| compound | symmetry | system | method | remark | result |
|---|---|---|---|---|---|
| TiSiC2 | Cm | Sb substituting for Si (site 4 of 5), 10% Sb | r2SCAN meta-GGA | - | total magnetization of the cell 1 μB; max. atomic spin moment ms 0.128 μB |
| lithium hexafluoroniobate | R-3, rhombohedral | neutral Li-site vacancy (V_Li), 32-atom supercell | LAK | - | total magnetization of the cell 1 μB; max. atomic spin moment ms 0.092 μB |
| Ga6N5P | Cm, monoclinic | neutral Ga-site vacancy (V_Ga) (site 2 of 6), 24-atom supercell | rSCAN | doubtful: the moment doesn't fit the electron count, so bands are partly filled on this k-mesh | total magnetization of the cell 2.125 μB; max. atomic spin moment ms 0.264 μB |
| CdZnO2 | P3m1 | neutral Cd vacancy, 36-atom cell | PBEsol+D3(BJ) | doubtful: the moment doesn't fit the electron count, so bands are partly filled on this k-mesh | total magnetization of the cell 1.856 μB; max. atomic spin moment ms 0.321 μB |
| GeSiO4 | C2 | Al substituting for Si, 12.5% Al | r2SCAN meta-GGA | - | total magnetization of the cell 1 μB; max. atomic spin moment ms 0.235 μB |
| BaTiO3 | Amm2 | N substituting for O (next to 2 Ti), 1 in 18 | PBE+U | - | total magnetization of the cell 1 μB; max. atomic spin moment ms 0.649 μB |
| natrite (disodium carbonate) | - | Al-on-C substitution (Al_C), 1 in every 8 substituted | DFT (PBE) | - | total magnetization of the cell 0.995 μB; max. atomic spin moment ms 0.100 μB |
| VNbMo2O10 | P4mm | neutral O vacancy (next to 1 V), 28-atom cell | DFT (PBE) | - | total magnetization of the cell 2.953 μB; max. atomic spin moment ms 1.127 μB |
| BaCaF4 | R-3m | Na substituting for Ba, 1 in 4 | PBEsol+D3(BJ) | - | total magnetization of the cell 1 μB; max. atomic spin moment ms 0.191 μB |
| MgZnAl4O8 | F-43m | neutral Al vacancy, 28-atom cell | DFT (PBEsol) | - | total magnetization of the cell 3 μB; max. atomic spin moment ms 0.391 μB |
| RhCo | R-3m, rhombohedral | Cu-on-Co substitution (Cu_Co), 1 in every 16 substituted | DFT (PBEsol) | doubtful | total magnetization of the cell 31.45 μB |
| LaAlO3 | Cmcm | neutral Al vacancy (site 2 of 2), 30-atom cell | DFT-LDA | - | total magnetization of the cell 3 μB; max. atomic spin moment ms 0.404 μB |
| BeCdHgSe3 | P3m1, trigonal | Ga-on-Be substitution (Ga_Be), 1 in every 4 substituted | DFT (PBEsol) | doubtful: the moment doesn't fit the electron count, so bands are partly filled on this k-mesh | total magnetization of the cell 0.667 μB; max. atomic spin moment ms 0.131 μB |
| silicon(IV) oxide | P1, triclinic | Bi-on-Si substitution (Bi_Si) (site 3 of 4), x_Bi = 25% | DFT-LDA | - | total magnetization of the cell 1 μB; max. atomic spin moment ms 0.178 μB |
| ordered Mg0.5Zn0.5O | P3m1, trigonal | N-on-O substitution (N_O) (next to 3 Mg and 1 Zn), 1 in every 16 substituted | DFT (PBE) | - | total magnetization of the cell 1 μB; max. atomic spin moment ms 0.440 μB |
| SrLaGaO4 | I4mm | neutral Sr-on-La antisite, 35-atom cell | DFT-LDA | doubtful | total magnetization of the cell 0.004 μB; max. atomic spin moment ms 0.000 μB |
| BiSbSe3 | R3m, rhombohedral | neutral Sb-site vacancy (V_Sb), 35-atom supercell | PBE+D3(BJ) | doubtful: the moment doesn't fit the electron count, so bands are partly filled on this k-mesh | total magnetization of the cell 1.192 μB; max. atomic spin moment ms 0.058 μB |
| Cd3SeTe2 | Cm, monoclinic | As-on-Se substitution (As_Se), 1 in every 5 substituted | revPBE+D3 | doubtful | total magnetization of the cell 0.186 μB; max. atomic spin moment ms 0.050 μB |
| ordered Ga0.25Al0.75Sb0.5As0.5 | Amm2, orthorhombic | neutral native Sb interstitial (Sb_i), 32-atom supercell | WC | doubtful | total magnetization of the cell 0.051 μB; max. atomic spin moment ms 0.009 μB |
| HfSSe | P-3m1, trigonal | I-on-S substitution (I_S), 1 in every 8 substituted | DFT (PBE) | doubtful | total magnetization of the cell 0.000 μB; max. atomic spin moment ms 0.000 μB |
| CoAl2O4 | Fd-3m | neutral Co-on-Al antisite, 28-atom cell | DFT (PBEsol) | - | total magnetization of the cell 0.001 μB; max. atomic spin moment ms 2.494 μB |
| HfSi3O8 | C2/m, monoclinic | N-on-O substitution (N_O) (site 1 of 3), x_N = 6.25% | DFT-LDA | - | total magnetization of the cell 1 μB; max. atomic spin moment ms 0.552 μB |
| BaSrTi2O6 | P4mm | neutral Ti vacancy (site 1 of 2), 30-atom cell | PW91 | - | total magnetization of the cell 3.94 μB; max. atomic spin moment ms 0.544 μB |
| GeSi2N4 | P21/m, monoclinic | neutral Si-site vacancy (V_Si) (site 2 of 2), 28-atom supercell | DFT (PBE) | - | total magnetization of the cell 3.994 μB; max. atomic spin moment ms 0.349 μB |
| ordered SrCaSi0.5Ge0.5 | Pmn21, orthorhombic | Sc-on-Ca substitution (Sc_Ca) (next to 1 Ge and 3 Si), 1 in every 8 substituted | AM05 | doubtful | total magnetization of the cell 0.334 μB; max. atomic spin moment ms 0.089 μB |
| ReNCl4 | I4 | neutral Cl vacancy, 24-atom cell | rev-vdW-DF2 | doubtful: the moment doesn't fit the electron count, so bands are partly filled on this k-mesh | total magnetization of the cell 0.777 μB; max. atomic spin moment ms 0.264 μB |
| w-aluminium nitride | - | Ge-on-Al substitution (Ge_Al), doped at 1 in 36, biaxially strained by +2.4% in the (0001) plane | DFT (PBE) | doubtful: the moment doesn't fit the electron count, so bands are partly filled on this k-mesh | total magnetization of the cell 0.778 μB; max. atomic spin moment ms 0.174 μB |
| Hf3SSe5 | P3m1, trigonal | As-on-Se substitution (As_Se) (site 4 of 5), x_As = 20% | r2SCAN meta-GGA | doubtful | total magnetization of the cell 0.109 μB; max. atomic spin moment ms 0.039 μB |
| chromic fluoride | R-3c, rhombohedral | Co-on-Cr substitution (Co_Cr), 1 in every 8 substituted | PW91 | doubtful: the moment doesn't fit the electron count, so bands are partly filled on this k-mesh | total magnetization of the cell 23.79 μB; max. atomic spin moment ms 2.804 μB |
| ordered InSe0.75S0.25 | P3m1, trigonal | neutral In-site vacancy (V_In) (site 2 of 4), 32-atom supercell | DFT-LDA | doubtful: the moment doesn't fit the electron count, so bands are partly filled on this k-mesh | total magnetization of the cell 0.556 μB; max. atomic spin moment ms 0.036 μB |
| Y3Sc2Al2N7 | R3m, rhombohedral | S-on-N substitution (S_N) (site 2 of 7), 1 in every 21 substituted | revPBE | doubtful | total magnetization of the cell 0.000 μB; max. atomic spin moment ms 0.000 μB |
| ordered In0.5Ga0.5Se0.75Te0.25 | P3m1, trigonal | Hg-on-In substitution (Hg_In) (site 1 of 2), 1 in every 8 substituted | rSCAN | doubtful: the moment doesn't fit the electron count, so bands are partly filled on this k-mesh | total magnetization of the cell 0.555 μB; max. atomic spin moment ms 0.022 μB |